Simulation summary

We ran rev-vdW-DF2 on Al3 cluster adsorbed on Si(111) with 1 ML H (H to top Si atom ratio of 1:1) (lowest-energy structure found, unreacted with the surface) (remark: the same calculation in r2SCAN+rVV10 missed its lab check; rests on an intact structure that is metastable against reacting with the surface; the flat form may be barely stable, or a saddle; the flat form isn't level) and found that its average adatom–adatom binding energy per atom of the cluster, isolated-adatom reference (positive = attractive) is 0.60 eV, its binding energy of one atom to the rest of the adsorbed cluster, relative to an isolated adatom (positive if bound) is 0.98 eV, its E/atom above the bulk metal is 1.87 eV and its binding energy per atom relative to free atoms (positive = bound) is 1.48 eV. When a 2-atom Mo cluster on β-Si3N4(0001) with 6.0 Si-H and 6.0 NH per nm² (lowest energy found, reactions with the surface allowed) is calculated with r2SCAN+rVV10 (remark: this method missed its lab check; it reacts with the surface, and a lower structure may well be missing), the average adatom–adatom binding energy per atom of the cluster, isolated-adatom reference (positive = attractive) is 1.76 eV, the E/atom above the bulk metal is 3.34 eV and the binding energy per atom relative to free atoms (positive = bound) is 2.65 eV. We ran RPBE on a 2-atom Fe cluster on bare TiN(111), ending in Ti (lowest form found, unreacted with the surface) (remark: the same calculation in r2SCAN+rVV10 missed its lab check; the slab's magnetism may be an artefact) and found that its average adatom–adatom binding energy per atom of the cluster, isolated-adatom reference (positive = attractive) is 0.13 eV, its binding energy of one atom to the rest of the adsorbed cluster, relative to an isolated adatom (positive if bound) is 0.26 eV, its E/atom above the bulk metal is 0.52 eV and its binding energy per atom relative to free atoms (positive = bound) is 3.75 eV. We ran r2SCAN+rVV10 on a 6-atom cobalt nucleus on the clean monoclinic HfO2(-111) surface (lowest-energy structure found, unreacted with the surface) (remark: this method missed its lab check; rests on an intact structure that is metastable against reacting with the surface) and found that its average adatom–adatom binding energy per atom of the cluster, isolated-adatom reference (positive = attractive) is 1.21 eV and its binding energy of one atom to the rest of the adsorbed cluster, relative to an isolated adatom (positive if bound) is 1.76 eV. We ran RPBE on a 2-atom Ru cluster on Ag(111) (lowest form found, unreacted with the surface) (remark: the same calculation in r2SCAN+rVV10 missed its lab check) and found that its average adatom–adatom binding energy per atom of the cluster, isolated-adatom reference (positive = attractive) is 1.03 eV, its binding energy of one atom to the rest of the adsorbed cluster, relative to an isolated adatom (positive if bound) is 2.05 eV, its E/atom above the bulk metal is 2.99 eV and its binding energy per atom relative to free atoms (positive = bound) is 2.98 eV. When Mo ad-cluster of 5 atoms on Rh(111) (lowest-energy structure found, unreacted with the surface) is calculated with PBEsol (remark: the same calculation in r2SCAN+rVV10 missed its lab check), the average adatom–adatom binding energy per atom of the cluster, isolated-adatom reference (positive = attractive) is 0.45 eV, the E/atom above the bulk metal is 1.00 eV, the binding energy per atom relative to free atoms (positive = bound) is 6.12 eV and the E_frag (3 + 2 atoms, fragments adsorbed) is 1.17 eV. We ran PBEsol on a 4-atom Rh cluster on hydroxylated α-Al2O3(0001), with 15.3 bridging OH per nm² (lowest form found, unreacted with the surface) (remark: the same calculation in r2SCAN+rVV10 missed its lab check) and found that its average adatom–adatom binding energy per atom of the cluster, isolated-adatom reference (positive = attractive) is 2.01 eV, its binding energy of one atom to the rest of the adsorbed cluster, relative to an isolated adatom (positive if bound) is 3.03 eV, its E/atom above the bulk metal is 3.12 eV, its binding energy per atom relative to free atoms (positive = bound) is 3.55 eV and its E_frag (2 + 2 atoms, fragments adsorbed) is 3.88 eV. We ran PBEsol on the Bi_4 cluster on Ru(0001) with a 1/4 ML (2×2) O overlayer in hcp hollow sites (lowest-energy structure found, unreacted with the surface) (remark: the same calculation in r2SCAN+rVV10 missed its lab check; a larger cell may hold a lower, longer shape) and found that its average adatom–adatom binding energy per atom of the cluster, isolated-adatom reference (positive = attractive) is -0.20 eV, its binding energy of one atom to the rest of the adsorbed cluster, relative to an isolated adatom (positive if bound) is -0.73 eV, its binding energy per atom relative to free atoms (positive = bound) is 3.86 eV and its E_frag (2 + 2 atoms, fragments adsorbed) is -0.41 eV. When Au5 cluster adsorbed on monolayer WS2 (lowest-energy structure found, unreacted with the surface) is calculated with rev-vdW-DF2 (remark: the same calculation in r2SCAN+rVV10 missed its lab check; a cluster changed between flat and heaped in this method; the flat form isn't level), the average adatom–adatom binding energy per atom of the cluster, isolated-adatom reference (positive = attractive) is 1.25 eV, the binding energy of one atom to the rest of the adsorbed cluster, relative to an isolated adatom (positive if bound) is 1.25 eV, the E/atom above the bulk metal is 1.29 eV, the binding energy per atom relative to free atoms (positive = bound) is 2.08 eV and the E_frag (3 + 2 atoms, fragments adsorbed) is 1.28 eV. When a 4-atom Rh cluster on graphene (lowest form found, unreacted with the surface) is calculated with PBEsol (remark: the same calculation in r2SCAN+rVV10 missed its lab check), the average adatom–adatom binding energy per atom of the cluster, isolated-adatom reference (positive = attractive) is 1.36 eV, the binding energy of one atom to the rest of the adsorbed cluster, relative to an isolated adatom (positive if bound) is 2.43 eV, the E/atom above the bulk metal is 2.97 eV, the binding energy per atom relative to free atoms (positive = bound) is 3.70 eV and the E_frag (2 + 2 atoms, fragments adsorbed) is 3.18 eV. When Co_6 supported on single-layer h-BN (lowest-energy structure found, unreacted with the surface) is calculated with PBEsol (remark: the same calculation in r2SCAN+rVV10 missed its lab check), the average adatom–adatom binding energy per atom of the cluster, isolated-adatom reference (positive = attractive) is 2.56 eV, the binding energy of one atom to the rest of the adsorbed cluster, relative to an isolated adatom (positive if bound) is 3.92 eV, the E/atom above the bulk metal is 2.37 eV, the binding energy per atom relative to free atoms (positive = bound) is 3.45 eV, the E_frag (4 + 2 atoms, fragments adsorbed) is 4.39 eV and the E_frag (3 + 3 atoms, fragments adsorbed) is 5.54 eV. We ran r2SCAN+rVV10 on a 2-atom Pt cluster on Cu(111) (lowest form found, unreacted with the surface) (remark: this method missed its lab check) and found that its average adatom–adatom binding energy per atom of the cluster, isolated-adatom reference (positive = attractive) is 0.25 eV, its binding energy of one atom to the rest of the adsorbed cluster, relative to an isolated adatom (positive if bound) is 0.50 eV, its E/atom above the bulk metal is 1.13 eV and its binding energy per atom relative to free atoms (positive = bound) is 4.98 eV. We ran PBEsol on a 3-atom Mo cluster on clean beta-phase Mo2N(001) (lowest-energy structure found, unreacted with the surface) (remark: the same calculation in r2SCAN+rVV10 missed its lab check; rests on an intact structure that is metastable against reacting with the surface) and found that its average adatom–adatom binding energy per atom of the cluster, isolated-adatom reference (positive = attractive) is 0.57 eV, its binding energy of one atom to the rest of the adsorbed cluster, relative to an isolated adatom (positive if bound) is 1.11 eV, its E/atom above the bulk metal is 1.69 eV and its binding energy per atom relative to free atoms (positive = bound) is 5.43 eV. When silver cluster (n = 2) on a bare ZrN(100) substrate (lowest-energy structure found, unreacted with the surface) is calculated with PBEsol (remark: the same calculation in r2SCAN+rVV10 missed its lab check), the average adatom–adatom binding energy per atom of the cluster, isolated-adatom reference (positive = attractive) is 0.09 eV, the binding energy of one atom to the rest of the adsorbed cluster, relative to an isolated adatom (positive if bound) is 0.18 eV, the E/atom above the bulk metal is 1.05 eV and the binding energy per atom relative to free atoms (positive = bound) is 2.03 eV. We ran PBEsol on ruthenium cluster (n = 5) on a bare IrO2(110) substrate (lowest-energy structure found, unreacted with the surface) (remark: the same calculation in r2SCAN+rVV10 missed its lab check; may include a change of the surface itself; the thin slab distorts) and found that its average adatom–adatom binding energy per atom of the cluster, isolated-adatom reference (positive = attractive) is 1.46 eV, its binding energy of one atom to the rest of the adsorbed cluster, relative to an isolated adatom (positive if bound) is 1.62 eV, its E/atom above the bulk metal is 1.52 eV, its binding energy per atom relative to free atoms (positive = bound) is 6.24 eV and its E_frag (3 + 2 atoms, fragments adsorbed) is 2.43 eV. When a 2-atom Al cluster on bare GaAs(110) (lowest form found, unreacted with the surface) is calculated with r2SCAN+rVV10 (remark: this method missed its lab check; the flat form isn't level), the average adatom–adatom binding energy per atom of the cluster, isolated-adatom reference (positive = attractive) is 0.28 eV, the binding energy of one atom to the rest of the adsorbed cluster, relative to an isolated adatom (positive if bound) is 0.57 eV, the E/atom above the bulk metal is 1.15 eV and the binding energy per atom relative to free atoms (positive = bound) is 2.59 eV. We ran RPBE on Mo_3/(2×1)-O/W(110) (θ_O = 0.5 ML, O at 3-fold hollow sites) (lowest energy found, reactions with the surface allowed) (remark: the same calculation in r2SCAN+rVV10 missed its lab check; it reacts with the surface, and a lower structure may well be missing) and found that its average adatom–adatom binding energy per atom of the cluster, isolated-adatom reference (positive = attractive) is 1.54 eV, its E/atom above the bulk metal is 0.72 eV and its binding energy per atom relative to free atoms (positive = bound) is 4.93 eV. When a 3-atom Ru cluster on a free monolayer of MoS2, with one top S in 16 missing (lowest form found, unreacted with the surface) is calculated with rev-vdW-DF2 (remark: the same calculation in r2SCAN+rVV10 missed its lab check; each separated part has a vacancy of its own), the average adatom–adatom binding energy per atom of the cluster, isolated-adatom reference (positive = attractive) is -0.17 eV and the binding energy of one atom to the rest of the adsorbed cluster, relative to an isolated adatom (positive if bound) is -0.09 eV. We ran rev-vdW-DF2 on Ir_3/H:Ge(100)-(2×1), each dimer atom singly H-capped (lowest energy found, reactions with the surface allowed) (remark: the same calculation in r2SCAN+rVV10 missed its lab check; it reacts with the surface, and a lower structure may well be missing) and found that its average adatom–adatom binding energy per atom of the cluster, isolated-adatom reference (positive = attractive) is 0.79 eV, its E/atom above the bulk metal is 1.25 eV and its binding energy per atom relative to free atoms (positive = bound) is 6.46 eV. We ran PBEsol on the W_6 cluster on a 1T-PtSe2 monolayer (lowest-energy structure found, unreacted with the surface) (remark: the same calculation in r2SCAN+rVV10 missed its lab check; a larger cell may hold a lower, longer shape; includes a reaction with the surface; rests on an intact structure that is metastable against reacting with the surface) and found that its average adatom–adatom binding energy per atom of the cluster, isolated-adatom reference (positive = attractive) is -0.94 eV. We ran r2SCAN+rVV10 on a 3-atom Ir cluster on bare CoSi2(111), ending in a Si-Co-Si trilayer (lowest form found, including any reaction with the surface) (remark: this method missed its lab check; it reacts with the surface, and a lower structure may well be missing) and found that its average adatom–adatom binding energy per atom of the cluster, isolated-adatom reference (positive = attractive) is 0.05 eV, its E/atom above the bulk metal is -0.45 eV and its binding energy per atom relative to free atoms (positive = bound) is 8.03 eV. We ran PBEsol on In ad-cluster of 3 atoms on Mo(110) (lowest-energy structure found, unreacted with the surface) (remark: the same calculation in r2SCAN+rVV10 missed its lab check) and found that its average adatom–adatom binding energy per atom of the cluster, isolated-adatom reference (positive = attractive) is 0.17 eV, its binding energy of one atom to the rest of the adsorbed cluster, relative to an isolated adatom (positive if bound) is 0.25 eV and its binding energy per atom relative to free atoms (positive = bound) is 3.51 eV. We ran r2SCAN+rVV10 on a supported Rh_6 cluster on bare θ-TaN(0001), Ta-terminated (lowest-energy structure found, unreacted with the surface) (remark: this method missed its lab check; a larger cell may hold a lower, longer shape; the program warned about an electronic state; the slab's magnetism may be an artefact) and found that its average adatom–adatom binding energy per atom of the cluster, isolated-adatom reference (positive = attractive) is -0.05 eV, its binding energy of one atom to the rest of the adsorbed cluster, relative to an isolated adatom (positive if bound) is -0.13 eV, its E/atom above the bulk metal is -0.91 eV, its binding energy per atom relative to free atoms (positive = bound) is 6.70 eV, its E_frag (4 + 2 atoms, fragments adsorbed) is 0.01 eV and its E_frag (3 + 3 atoms, fragments adsorbed) is -0.07 eV. When a supported Mo cluster of 3 atoms on α-SiO2(101) (cristobalite) with 4.9 single SiOH/nm² (lowest-energy structure found, unreacted with the surface) is calculated with rev-vdW-DF2 (remark: the same calculation in r2SCAN+rVV10 missed its lab check; rests on an intact structure that is metastable against reacting with the surface; the flat form isn't level), the average adatom–adatom binding energy per atom of the cluster, isolated-adatom reference (positive = attractive) is 2.58 eV, the E/atom above the bulk metal is 3.84 eV and the binding energy per atom relative to free atoms (positive = bound) is 2.92 eV. When platinum cluster (n = 3) on a bare MgO(100) substrate (lowest-energy structure found, unreacted with the surface) is calculated with PBEsol (remark: the same calculation in r2SCAN+rVV10 missed its lab check), the average adatom–adatom binding energy per atom of the cluster, isolated-adatom reference (positive = attractive) is 1.05 eV, the binding energy of one atom to the rest of the adsorbed cluster, relative to an isolated adatom (positive if bound) is 2.28 eV and the E/atom above the bulk metal is 2.48 eV. When a 4-atom W cluster on bare tetragonal W2N(001), of the β-Mo2N type (lowest form found, unreacted with the surface) is calculated with PBEsol (remark: the same calculation in r2SCAN+rVV10 missed its lab check; rests on an intact structure that is metastable against reacting with the surface; the surface is metastable, as it has a lower form), the average adatom–adatom binding energy per atom of the cluster, isolated-adatom reference (positive = attractive) is 0.79 eV, the binding energy of one atom to the rest of the adsorbed cluster, relative to an isolated adatom (positive if bound) is 1.23 eV, the E/atom above the bulk metal is 1.69 eV, the binding energy per atom relative to free atoms (positive = bound) is 7.45 eV and the E_frag (2 + 2 atoms, fragments adsorbed) is 2.13 eV. When a 6-atom Ag cluster on monolayer WSe2 (lowest form found, unreacted with the surface) is calculated with HSE06+D3(BJ)//r2SCAN+rVV10 (remark: the same calculation in r2SCAN+rVV10 missed its lab check), the average adatom–adatom binding energy per atom of the cluster, isolated-adatom reference (positive = attractive) is 1.09 eV, the binding energy per atom relative to free atoms (positive = bound) is 1.85 eV and the E_frag (4 + 2 atoms, fragments adsorbed) is 2.08 eV. When a 5-atom Mo cluster on monolayer MoTe2 (lowest form found, unreacted with the surface) is calculated with PBEsol (remark: the same calculation in r2SCAN+rVV10 missed its lab check; an atom lies within the surface; includes the cost of raising sunken adatoms to the surface), the average adatom–adatom binding energy per atom of the cluster, isolated-adatom reference (positive = attractive) is 0.12 eV and the binding energy of one atom to the rest of the adsorbed cluster, relative to an isolated adatom (positive if bound) is 1.21 eV. When W ad-cluster of 2 atoms on Al(111) (lowest energy found, reactions with the surface allowed) is calculated with PBEsol (remark: the same calculation in r2SCAN+rVV10 missed its lab check; includes a reaction with the surface), the average adatom–adatom binding energy per atom of the cluster, isolated-adatom reference (positive = attractive) is 1.37 eV, the binding energy of one atom to the rest of the adsorbed cluster, relative to an isolated adatom (positive if bound) is 2.75 eV, the E/atom above the bulk metal is 3.11 eV and the binding energy per atom relative to free atoms (positive = bound) is 6.04 eV. We ran RPBE on a 6-atom Ru cluster on bare WC(0001), ending in W (lowest form found, unreacted with the surface) (remark: the same calculation in r2SCAN+rVV10 missed its lab check) and found that its average adatom–adatom binding energy per atom of the cluster, isolated-adatom reference (positive = attractive) is 0.34 eV, its binding energy of one atom to the rest of the adsorbed cluster, relative to an isolated adatom (positive if bound) is 0.87 eV, its E/atom above the bulk metal is 0.10 eV, its binding energy per atom relative to free atoms (positive = bound) is 5.88 eV and its E_frag (3 + 3 atoms, fragments adsorbed) is 1.19 eV. We ran RPBE on iridium cluster (n = 6) on a bare NiAl(110) substrate (lowest-energy structure found, unreacted with the surface) (remark: the same calculation in r2SCAN+rVV10 missed its lab check; a larger cell may hold a lower, longer shape; rests on an intact structure that is metastable against reacting with the surface) and found that its average adatom–adatom binding energy per atom of the cluster, isolated-adatom reference (positive = attractive) is 0.63 eV, its binding energy of one atom to the rest of the adsorbed cluster, relative to an isolated adatom (positive if bound) is 1.18 eV, its E/atom above the bulk metal is 0.95 eV, its binding energy per atom relative to free atoms (positive = bound) is 5.58 eV, its E_frag (4 + 2 atoms, fragments adsorbed) is 1.49 eV and its E_frag (3 + 3 atoms, fragments adsorbed) is 1.16 eV. When the Ti_4 cluster on a 1T-HfS2 monolayer (lowest-energy structure found, unreacted with the surface) is calculated with r2SCAN+rVV10 (remark: this method missed its lab check), the average adatom–adatom binding energy per atom of the cluster, isolated-adatom reference (positive = attractive) is -0.28 eV, the binding energy of one atom to the rest of the adsorbed cluster, relative to an isolated adatom (positive if bound) is -0.88 eV, the E/atom above the bulk metal is 1.01 eV, the binding energy per atom relative to free atoms (positive = bound) is 3.86 eV and the E_frag (2 + 2 atoms, fragments adsorbed) is -0.54 eV.